Computed values

amorphous InGaZnO₄, O atom (bonded to 2 In and 2 Zn; 3.61 Å from the defect) at interstitial H (charge -1; as a hydroxyl; nearest metals In at 2.6 Å, Zn at 2.6 Å, Ga at 2.7 Å, Ga at 2.8 Å and In at 3.0 Å)
functional: HSE06 on r2SCAN geometries
remark: such values missed their lab check; a learned potential made the glass; metals trap two of the electrons, and in HSE06 such forms are almost never as stable as charge +1; includes a lasting rearrangement of the glass
oxygen-17 quadrupolar coupling C_Q: 1.67 MHz